DFT results

* freestanding HfO₂ membrane with (111) faces and 5 cation layers, derived from the cubic Fm-3m polymorph, HF uptake: 1 per 44 Å² per face: r²SCAN on r²SCAN+rVV10 geometries (remark: not checked against measurements; the film left that phase as it relaxed, and what it became depends on the search; sensitive to the arrangement of H) absolute vacuum-level difference between the two surfaces 0.00 eV
* vacuum-separated Hf₀.₅Zr₀.₅O₂ (211) slab containing 5 cation planes and constructed from the antipolar orthorhombic structure (space group Pbca), orientation given in the axes of a 10.0 × 5.2 × 5.1 Å cell, Hf planes alternating with Zr planes, 8 H₂O per surface, in-plane cell area 90 Å²: LDA on r²SCAN+rVV10 geometries (remark: not checked against measurements; some molecules are loosely bound and turn easily; sensitive to the arrangement of H) absolute vacuum-level difference between the two surfaces 0.42 eV
* a free-standing (10-11) film of 6 cation layers cut from hexagonal (P-3m1) La2O3, indexed on a 3.9 × 3.9 × 6.1 Å cell, 2×1 cell, with 3 HF taken up on each face per 55 Å² cell: PBEsol on r²SCAN+rVV10 geometries (remark: not checked against measurements; sensitive to the arrangement of H) absolute vacuum-level difference between the two surfaces 0.01 eV
* freestanding (001)-oriented film of GeO₂ in the α-PbO₂ structure (Pbcn, 6 cation layers thick), indices based on a 4.3 × 5.3 × 4.8 Å unit cell, 2×1 supercell, coverage of 2 H₂O per 46 Å² on each side: PBEsol on r²SCAN+rVV10 geometries (remark: not checked against measurements; sensitive to the arrangement of H) absolute vacuum-level difference between the two surfaces 0.00 eV
* free-standing θ-Al₂O₃(001) slab (C2/m) with 5 cation layers, Miller indices referred to a 11.8 × 2.9 × 5.6 Å cell, clean surface: r²SCAN+rVV10 (remark: not checked against measurements) absolute vacuum-level difference between the two surfaces 1.77 eV
* vacuum-separated ZrO₂ (001) slab containing 6 cation planes and constructed from the antipolar orthorhombic structure (space group Pbca), orientation given for a 10.1 × 5.3 × 5.1 Å bulk cell, each surface carrying 2 adsorbed HF per 53 Å²: r²SCAN+rVV10 (remark: not checked against measurements; sensitive to the arrangement of H) absolute vacuum-level difference between the two surfaces 0.00 eV
* freestanding (001)-oriented film of SnO₂ in the α-PbO₂ structure (Pbcn, 4 cation layers thick), Miller indices referred to a 4.7 × 5.7 × 5.2 Å cell, clean surface: r²SCAN on r²SCAN+rVV10 geometries (remark: not checked against measurements; it may have no barrier to the lower form; only metastable) absolute vacuum-level difference between the two surfaces 0.00 eV